Simulation summary

We ran HSE06 on r2SCAN geometries on an O atom (bonded to 3 In and 1 Zn; 2.95 Å from the defect) at an O vacancy holding two H (charge +2; as one H on metal and a hydroxyl; the missing O was bonded to 3 In; nearest metals In at 2.1 Å, In at 2.1 Å, In at 2.3 Å, In at 3.4 Å and In at 3.6 Å) in amorphous In-Zn oxide (In:Zn = 5:1) (remark: such values missed their lab check; a learned potential made the glass; includes a lasting rearrangement of the glass) and found that its oxygen-17 quadrupolar coupling C_Q is -3.21 MHz.
We ran PBE0-D3(BJ)//ωB97X-D3(BJ) on the gas-phase ion-pair formation e⁻ + AlMePh → AlMe⁺ + Ph⁻ + e⁻ (remark: not checked against measurements) and found that its reaction threshold energy from thermochemistry at 0 K is 9.13 eV.
We ran rev-vdW-DF2 on the reaction CH3CH(CH3)O* → CH3C(CH3)O* + H* on Cu(111) (remark: this method missed its lab check) and found that its activation energy from the adsorbed reactant is 1.13 eV.
We ran rev-vdW-DF2 on r2SCAN+rVV10 geometries on the reaction Si-N + H2 → Si-H + H-N of one molecule with one Si-N bond in amorphous Si3N4 (at one 1.79 Å bond picked for a low transition state, with the attacked Si bonded to 4 N, and the leaving N to 3 Si at angles of 108° and 123° to the bond) (remark: not checked against measurements; a learned potential made the glass) and found that its ΔE(free molecule + empty glass → pre-reaction complex) is 0.89 eV.
When the aqueous cleavage of the Si-N bond of Si(NH2)F2-NHSiH3 (a cluster model of silicon nitride) by HF (3 further explicit waters, etchant at 1 mol/L, an alternative to the lowest path found, associative path) is calculated with LC-ωPBE-D3(BJ)/SMD//B3LYP-D4 (remark: this method missed its lab check; ωB97M-V's Si-N barriers are far below those from measured etch rates), the overall free-energy barrier ΔG‡ (25 °C, largest climb from the reactants or any earlier minimum) is 38.9 kJ mol⁻¹.
We ran DFT-r2SCAN on oxygen interstitial (O_i) in amorphous In-Ga oxide with In:Ga = 3:1 (charge -1, with O bonded to Ga at 1.90 Å, Ga at 2.08 Å, In at 2.14 Å, In at 2.49 Å) (remark: a learned potential made the glass) and found that its AIM charge q(O) of that atom is -1.08 e.
We ran B2GP-PLYP-D3(BJ)//ωB97X-D3(BJ) on the gas-phase ion-pair formation e⁻ + NiOBr → NiBr⁺ + O⁻ + e⁻ (remark: not checked against measurements; a ground state's spin is unsure) and found that its reaction threshold energy from thermochemistry at 0 K is 10.68 eV.
When a C atom (bonded to 3 H and Si; one of 3 alike) of intact adsorbed SiMe3(NMe2) on bare (-111) surface of monoclinic HfO2 (adsorbed at an areal density of 0.76/nm²) is calculated with r2SCAN ΔSCF on r2SCAN+rVV10 geometries (remark: not checked against measurements), the C 1s CLS (reference: C bonded to 3 H and 1 Si in gaseous TMSDMA) is 0.30 eV, the C 1s core-level shift in the initial-state approximation, referenced to C bonded to 3 H and Si in gaseous Me3SiNMe2 is 1.16 eV and the final-state contribution to the C 1s core-level shift relative to C bonded to 3 H and Si in gas-phase SiMe3(NMe2) is -0.86 eV.